{"compound": "Pt2Zn", "space_group": "Pnma", "method": "r2SCAN", "volume [Å³ per atom]": 15}
{"compound": "PRbZn", "space_group": "P63/mmc", "method": "r2SCAN", "volume [Å³ per atom]": 26}
{"compound": "PbMgO3", "space_group": "R3c", "method": "r2SCAN", "volume [Å³ per atom]": 12}
{"compound": "Pt8TeZn6", "space_group": "P4/mmm", "method": "r2SCAN", "volume [Å³ per atom]": 15}
{"compound": "In3Nb2O4", "space_group": "P-3m1", "method": "r²SCAN+rVV10", "volume [Å³ per atom]": 15}
{"compound": "Co3NiSi8", "space_group": "Pm-3m", "method": "r2SCAN", "volume [Å³ per atom]": 13}
{"compound": "AuLa12O28Ta3", "space_group": "P2/m", "method": "r²SCANh", "volume [Å³ per atom]": 15}
{"compound": "Al4C4Hf", "space_group": "P63mc", "method": "r2SCAN", "volume [Å³ per atom]": 12}
{"compound": "Nb2FeAl3", "space_group": "R-3m", "method": "r2SCAN", "volume [Å³ per atom]": 15}
{"compound": "CaMn2(P2O7)2", "space_group": "P1", "method": "r²SCAN+U", "volume [Å³ per atom]": 12}
{"compound": "Mn3Ni2Si", "space_group": "Fd-3m", "method": "r2SCAN", "volume [Å³ per atom]": 13}
{"compound": "As2KTa", "space_group": "I-4m2", "system": "no spin", "method": "r²SCAN+rVV10", "volume [Å³ per atom]": 27}